Calculated properties

Within HSE06@PBE, Al6As5Sb (space group P3m1) is found to have a calculated bandgap of 1.2 eV. Within HSE06@PBE, MgHg$_{2}$Zn$_{5}$Te$_{8}$ (space group P3m1, #156) is found to have a calculated bandgap of 1.0 eV. Within RPBE, PtCuAl (space group F-43m, #216) is found to have a calculated bandgap of 0.0 eV. Al$_{7}$As$_{3}$PSb$_{3}$ (space group P1, #1) was studied in PBE0@PBE, where its calculated bandgap equals 2.5 eV. Fe$_{5}$Si$_{3}$ (space group P6$_{3}$/mcm, #193) (+2% biaxial strain in the (0001) plane) was studied in r²SCAN+rVV10, where its calculated bandgap equals 0.0 eV. In experiments on unstrained Fe5Si3 (P63/mcm), the band gap is 0 eV (metallic, no gap). InGaAlN3 (space group P3m1) (at 6 GPa) was studied in HSE06@PBE, where its calculated bandgap equals 2.0 eV. chromium(III) nitride (space group P6$_{3}$/mmc, #194) (on the lattice of WN) was studied in rSCAN, where its calculated bandgap equals 0.0 eV. zinc-blende InAs (space group F-43m) (+2% uniaxial strain along [111]) was studied in HSEsol, where its calculated bandgap equals 0.2 eV. In the lab, unstrained InAs (sphalerite, F-43m) shows a band gap of 0.36 eV (at Γ). Suzuki phase Li$_{6}$MgF$_{8}$ (+2% biaxial strain in the (110) plane) was studied in PBEsol+D3, where its calculated bandgap equals 8.1 eV. Within LDA, MgZn3Se2Te2 (space group P3m1) (on the lattice of MgCd3Se2Te2) is found to have a calculated bandgap of 0.2 eV. Within PBE, NaLi$_{2}$F$_{3}$ (space group P2/m, #10) (+1% biaxial strain in the (010) plane, other dimensions held) is found to have a calculated bandgap of 7.5 eV. Within PBEsol, LaYAl$_{2}$O$_{6}$ (space group Imm2, #44) (+3.6% shear strain between [001] and [100]) is found to have a calculated bandgap of 4.1 eV.